Formula	Symmetry	Method	Remark	Result
NaSr2SbO	Cmcm	DFT (r2SCAN)	-	effective hole mass mh* along the direction of largest mass 1.37 m_e; splitting between the top two valence bands at the VBM 0.10 eV; minimum energy separation to the next conduction band for states near the CBM 0.86 eV; smallest energy separation to the next band among states near the valence band maximum 0.05 eV; energy separation between the CBM and the opposite-spin conduction band edge 0.00 eV; depth of the highest opposite-spin valence state below the valence band maximum 0.00 eV
RbAgCl2	Cmcm	DFT (r2SCAN)	-	effective hole mass mh* along the direction of largest mass 6.834 m_e; splitting between the top two valence bands at the VBM 0.20 eV; largest effective mass of either carrier type along any direction 6.83 m_e; DOS effective mass (electron or hole, whichever is larger) 2.98 m_e
vacancy-ordered double perovskite cesium hexabromohafnate	-	r2SCAN+rVV10	-	effective hole mass mh* along the direction of largest mass 1.67 m_e; splitting between the top two valence bands at the VBM 0.00 eV; minimum energy separation to the next conduction band for states near the CBM 0.00 eV; smallest energy separation to the next band among states near the valence band maximum 0.00 eV; energy separation between the CBM and the opposite-spin conduction band edge 0.00 eV; depth of the highest opposite-spin valence state below the valence band maximum 0.00 eV
vacancy-ordered double perovskite K2PdCl6	Fm-3m	r2SCAN+rVV10	-	effective hole mass mh* along the direction of largest mass 1.73 m_e; splitting between the top two valence bands at the VBM 0.00 eV; minimum energy separation to the next conduction band for states near the CBM 0.91 eV; smallest energy separation to the next band among states near the valence band maximum 0.00 eV; largest effective mass of either carrier type along any direction 1.73 m_e; DOS effective mass (electron or hole, whichever is larger) 6.96 m_e
Na2SrCdSb2	Pmc21	DFT (r2SCAN)	-	effective hole mass mh* along the direction of largest mass 7.34 m_e; splitting between the top two valence bands at the VBM 0.04 eV; minimum energy separation to the next conduction band for states near the CBM 0.49 eV; smallest energy separation to the next band among states near the valence band maximum 0.04 eV; energy separation between the CBM and the opposite-spin conduction band edge 0.00 eV; depth of the highest opposite-spin valence state below the valence band maximum 0.00 eV
β-BiI	C2/m	r2SCAN+rVV10	-	effective hole mass mh* along the direction of largest mass 10.45 m_e; splitting between the top two valence bands at the VBM 0.50 eV; minimum energy separation to the next conduction band for states near the CBM 0.33 eV; smallest energy separation to the next band among states near the valence band maximum 0.31 eV; mean effective mass m* of the heavier charge carrier 0.78 m_e
AcCdSnH	P3m1	r2SCAN+rVV10	-	effective hole mass mh* along the direction of largest mass 0.47 m_e; splitting between the top two valence bands at the VBM 0.00 eV; minimum energy separation to the next conduction band for states near the CBM 1.43 eV; smallest energy separation to the next band among states near the valence band maximum 0.00 eV; mean effective mass m* of the heavier charge carrier 0.23 m_e; contrast between the preferred directions of electrons and holes 2.4
Zn2SeCl2	I-4m2	r2SCAN+D4	or more	effective hole mass mh* along the direction of largest mass 50 m_e
LiSrN	P42/mmc	r2SCAN+rVV10	-	effective hole mass mh* along the direction of largest mass 2.82 m_e; splitting between the top two valence bands at the VBM 0.39 eV; minimum energy separation to the next conduction band for states near the CBM 1.53 eV; smallest energy separation to the next band among states near the valence band maximum 0.30 eV; mean effective mass m* of the heavier charge carrier 1.61 m_e; contrast between the preferred directions of electrons and holes 2.1
PdGeS3	C2/m	r2SCAN+rVV10	-	effective hole mass mh* along the direction of largest mass 1.59 m_e; splitting between the top two valence bands at the VBM 0.22 eV; minimum energy separation to the next conduction band for states near the CBM 0.19 eV; smallest energy separation to the next band among states near the valence band maximum 0.11 eV
GeCl2	P21/c	DFT (r2SCAN)	-	effective hole mass mh* along the direction of largest mass 19.76 m_e; hole density-of-states effective mass 3.88 m_e; splitting between the top two valence bands at the VBM 0.02 eV; smallest energy separation to the next band among states near the valence band maximum 0.00 eV
NaCuHfSeS2	Cmcm	DFT (r2SCAN)	or more	effective hole mass mh* along the direction of largest mass 50 m_e
kesterite-type copper zinc tin sulphide	-	DFT (r2SCAN)	-	effective hole mass mh* along the direction of largest mass 0.90 m_e; splitting between the top two valence bands at the VBM 0.07 eV; minimum energy separation to the next conduction band for states near the CBM 1.58 eV; smallest energy separation to the next band among states near the valence band maximum 0.00 eV; mean effective mass m* of the heavier charge carrier 0.85 m_e
CaMg4SiSb2	R-3m	DFT (r2SCAN)	-	effective hole mass mh* along the direction of largest mass 0.64 m_e; hole density-of-states effective mass 0.68 m_e; splitting between the top two valence bands at the VBM 0.05 eV; smallest energy separation to the next band among states near the valence band maximum 0.00 eV; n-type Fermi surface complexity factor Nv*K* 5.7
Ca5P8	C2/m	DFT (r2SCAN)	-	effective hole mass mh* along the direction of largest mass 3.00 m_e; splitting between the top two valence bands at the VBM 0.39 eV; minimum energy separation to the next conduction band for states near the CBM 0.38 eV; smallest energy separation to the next band among states near the valence band maximum 0.21 eV; mean effective mass m* of the heavier charge carrier 0.76 m_e
TlGa(BO3)2	R-3	DFT (r2SCAN)	-	effective hole mass mh* along the direction of largest mass 5.20 m_e; splitting between the top two valence bands at the VBM 0.52 eV; minimum same-k energy spacing from the lowest conduction band to the next near the conduction band minimum 4.33 eV; smallest energy separation to the next band among states near the valence band maximum 0.17 eV
HgGa4As4Se	R3m	r2SCAN+rVV10	-	effective hole mass mh* along the direction of largest mass 1.37 m_e; splitting between the top two valence bands at the VBM 0.00 eV; minimum energy separation to the next conduction band for states near the CBM 0.53 eV; smallest energy separation to the next band among states near the valence band maximum 0.00 eV; mean effective mass m* of the heavier charge carrier 0.44 m_e; contrast between the preferred directions of electrons and holes 3.6
CdInAlTe4	I-4	r2SCAN+rVV10	-	effective hole mass mh* along the direction of largest mass 0.68 m_e; splitting between the top two valence bands at the VBM 0.00 eV; minimum energy separation to the next conduction band for states near the CBM 0.85 eV; smallest energy separation to the next band among states near the valence band maximum 0.00 eV; energy separation between the CBM and the opposite-spin conduction band edge 0.00 eV; depth of the highest opposite-spin valence state below the valence band maximum 0.00 eV
LiGe2N3	Cmc21	DFT (r2SCAN)	-	effective hole mass mh* along the direction of largest mass 6.05 m_e; splitting between the top two valence bands at the VBM 0.06 eV; minimum same-k energy spacing from the lowest conduction band to the next near the conduction band minimum 1.86 eV; smallest energy separation to the next band among states near the valence band maximum 0.00 eV
strontium orthoborate	R-3c	DFT (r2SCAN)	-	effective hole mass mh* along the direction of largest mass 14.44 m_e; splitting between the top two valence bands at the VBM 0.16 eV; minimum energy separation to the next conduction band for states near the CBM 1.06 eV; smallest energy separation to the next band among states near the valence band maximum 0.00 eV; energy separation between the CBM and the opposite-spin conduction band edge 0.00 eV; depth of the highest opposite-spin valence state below the valence band maximum 0.00 eV
anti-Ruddlesden-Popper Ca4Sb2O	I4/mmm	r2SCAN+rVV10	-	effective hole mass mh* along the direction of largest mass 0.65 m_e; splitting between the top two valence bands at the VBM 0.00 eV; minimum energy separation to the next conduction band for states near the CBM 0.52 eV; smallest energy separation to the next band among states near the valence band maximum 0.00 eV; energy separation between the CBM and the opposite-spin conduction band edge 0.00 eV; depth of the highest opposite-spin valence state below the valence band maximum 0.00 eV
Ga3Al2P3S3	Pmm2	DFT (r2SCAN)	-	effective hole mass mh* along the direction of largest mass 27.19 m_e; splitting between the top two valence bands at the VBM 0.14 eV; minimum same-k energy spacing from the lowest conduction band to the next near the conduction band minimum 0.17 eV; smallest energy separation to the next band among states near the valence band maximum 0.04 eV; energy separation between the CBM and the opposite-spin conduction band edge 0.00 eV; depth of the highest opposite-spin valence state below the valence band maximum 0.00 eV
ZrSe2Cl2	C2/m	r2SCAN+rVV10	-	effective hole mass mh* along the direction of largest mass 34.52 m_e; splitting between the top two valence bands at the VBM 0.87 eV; minimum energy separation to the next conduction band for states near the CBM 0.25 eV; smallest energy separation to the next band among states near the valence band maximum 0.68 eV; conduction-band effective mass in the lightest intralayer direction 0.29 m_e; in-plane m*e,max/m*e,min 7.1
aluminium thiophosphate	I222	DFT (r2SCAN)	-	effective hole mass mh* along the direction of largest mass 3.63 m_e; splitting between the top two valence bands at the VBM 0.92 eV; minimum energy separation to the next conduction band for states near the CBM 1.30 eV; smallest energy separation to the next band among states near the valence band maximum 0.78 eV; limited m*_DOS for electrons (r2SCAN) 1.08 m_e
Cs3SbO3	P213	DFT (r2SCAN)	-	effective hole mass mh* along the direction of largest mass 4.45 m_e; splitting between the top two valence bands at the VBM 0.00 eV; minimum energy separation to the next conduction band for states near the CBM 0.00 eV; smallest energy separation to the next band among states near the valence band maximum 0.00 eV; energy separation between the CBM and the opposite-spin conduction band edge 0.00 eV; depth of the highest opposite-spin valence state below the valence band maximum 0.00 eV
indium sesquiselenide	Cc	r2SCAN+rVV10	-	effective hole mass mh* along the direction of largest mass 4.39 m_e; splitting between the top two valence bands at the VBM 0.20 eV; minimum energy separation to the next conduction band for states near the CBM 0.87 eV; smallest energy separation to the next band among states near the valence band maximum 0.13 eV; energy separation between the CBM and the opposite-spin conduction band edge 0.00 eV; depth of the highest opposite-spin valence state below the valence band maximum 0.00 eV
tin(II) oxide	Pca21	DFT (r2SCAN)	-	effective hole mass mh* along the direction of largest mass 1.57 m_e; splitting between the top two valence bands at the VBM 0.72 eV; minimum energy separation to the next conduction band for states near the CBM 0.00 eV; smallest energy separation to the next band among states near the valence band maximum 0.56 eV; r2SCAN electron effective mass along the lightest in-plane direction 0.40 m_e; in-plane electron effective mass anisotropy m*_max/m*_min (r2SCAN) 1.4
CsSb2I7	Fmm2	r2SCAN+rVV10	-	effective hole mass mh* along the direction of largest mass 3.20 m_e; splitting between the top two valence bands at the VBM 0.27 eV; minimum energy separation to the next conduction band for states near the CBM 0.00 eV; smallest energy separation to the next band among states near the valence band maximum 0.02 eV; mean effective mass m* of the heavier charge carrier 0.42 m_e
BiZnSeBr3	P3m1	r2SCAN+rVV10	-	effective hole mass mh* along the direction of largest mass 2.11 m_e; hole density-of-states effective mass 4.02 m_e; splitting between the top two valence bands at the VBM 0.94 eV; smallest energy separation to the next band among states near the valence band maximum 0.73 eV; avg. intralayer hole eff. mass 1.11 m_e
NaCl-type thallium monoiodide	-	r2SCAN+rVV10	-	effective hole mass mh* along the direction of largest mass 0.39 m_e; splitting between the top two valence bands at the VBM 1.37 eV; minimum energy separation to the next conduction band for states near the CBM 1.28 eV; smallest energy separation to the next band among states near the valence band maximum 1.26 eV
In3AlO6	R3	DFT (r2SCAN)	-	effective hole mass mh* along the direction of largest mass 3.82 m_e; splitting between the top two valence bands at the VBM 0.25 eV; minimum energy separation to the next conduction band for states near the CBM 3.41 eV; smallest energy separation to the next band among states near the valence band maximum 0.01 eV
Na4CO4	I-42m	a calculation of effective masses (r2SCAN on HSE06's structure, without spin-orbit coupling)	-	effective hole mass mh* along the direction of largest mass 15.92 m_e; splitting between the top two valence bands at the VBM 0.28 eV; smallest r²SCAN direct gap between the first and second conduction bands near the band edge 4.81 eV; smallest energy separation to the next band among states near the valence band maximum 0.07 eV; energy separation between the CBM and the opposite-spin conduction band edge 0.00 eV; depth of the highest opposite-spin valence state below the valence band maximum 0.00 eV